Calculated properties

compound; system; theory; remark; result
a-InGaZnO4 model prepared by cooling at 3 K/ps; "O atom (bonded to 3 In and 1 Zn; 3.27 Å from the defect) at an O vacancy holding one H (charge -1; as H on metal; the missing O was bonded to 1 In, 1 Ga and 1 Zn; nearest metals Zn at 1.7 Å, In at 2.0 Å, Ga at 2.6 Å, Ga at 3.4 Å and Ga at 3.6 Å)"; HSE06 on r2SCAN geometries; "such values missed their lab check; a learned potential made the glass; metals trap two of the electrons, and in HSE06 such forms are almost never as stable as charge +1"; electric quadrupole coupling constant C_Q of the O-17 nucleus 2.44 MHz
amorphous In-Ga-Zn-O (In:Ga:Zn = 1:4:1); "O atom (bonded to 3 Ga; 2.77 Å from the defect) at an O vacancy holding one H (charge -1; as H on metal; the missing O was bonded to 3 Ga; nearest metals Ga at 1.6 Å, Ga at 1.7 Å, Ga at 2.1 Å, Ga at 3.4 Å and Ga at 3.5 Å)"; DFT (r2SCAN); "such values missed their lab check; a learned potential made the glass; metals trap two of the electrons, and in HSE06 such forms are almost never as stable as charge +1"; "electric quadrupole coupling constant C_Q of the O-17 nucleus 5.21 MHz; electric-field-gradient (EFG) asymmetry η 0.24"